DFT results

Calculations on Cs2TlMoCl6 (space group Fm-3m) with r2SCAN+U+rVV10 yield a closest Mo–Cl contact distance of 2.46 Å, a closest Tl–Cl contact distance of 2.97 Å and a closest Cs–Cl contact distance of 3.85 Å. With r2SCAN+rVV10, we obtain for the sodium thallium tungsten sulfide NaTlWS4 (space group P2_1/m) a closest W–S contact distance of 2.18 Å, a closest Na–S contact distance of 2.92 Å and a closest Tl–S contact distance of 3.21 Å. With r²SCAN, we obtain for Pt3CuGa intermetallic (space group C2/c) a closest Pt–Cu contact distance of 2.57 Å and a closest Pt–Ga contact distance of 2.58 Å. With r²SCAN, we obtain for La8IrPd2 intermetallic (space group C2/m) a closest La–Ir contact distance of 2.81 Å and a closest La–Pd contact distance of 3.02 Å. Calculations on Br4STaTl (space group C2) with r2SCAN+rVV10 yield a closest Ta–S contact distance of 2.17 Å, a closest Ta–Br contact distance of 2.53 Å and a closest Tl–Br contact distance of 3.43 Å. Calculations on Ba2Cu2O7PrTl (space group P4/mmm) with r2SCAN+U yield a closest Cu–O contact distance of 1.96 Å, a closest Tl–O contact distance of 2.07 Å, a closest Pr–O contact distance of 2.49 Å and a closest Ba–O contact distance of 2.58 Å. Calculations on Ba2MgPd4Bi3 intermetallic (space group P-4m2) with r2SCAN+rVV10 yield a closest Mg–Pd contact distance of 2.74 Å, a closest Pd–Bi contact distance of 2.74 Å and a closest Ba–Pd contact distance of 3.56 Å. Calculations on the thallium chromium tin selenide Tl2Cr2SnSe6 (space group C2/m) with r2SCAN+rVV10 yield a closest Cr–Se contact distance of 2.55 Å, a closest Sn–Se contact distance of 2.70 Å and a closest Tl–Se contact distance of 3.23 Å. With r²SCAN, we obtain for the strontium palladium gallium germanide Sr2Pd3GaGe4 (space group P-4m2) a closest Pd–Ge contact distance of 2.52 Å, a closest Ga–Ge contact distance of 2.61 Å and a closest Sr–Ge contact distance of 3.30 Å. With r2SCAN+U, we obtain for monoclinic CeO4Ta (space group P2_1/c) a closest Ta–O contact distance of 1.92 Å and a closest Ce–O contact distance of 2.35 Å. Calculations on FeO6RaTe (space group P312) with r2SCAN+U yield a closest Te–O contact distance of 1.93 Å, a closest Fe–O contact distance of 1.96 Å and a closest Ra–O contact distance of 2.77 Å. With r²SCAN, we obtain for Gd3NOSe2 (space group C2/m) a closest Gd–N contact distance of 2.18 Å, a closest Gd–O contact distance of 2.30 Å and a closest Gd–Se contact distance of 2.87 Å.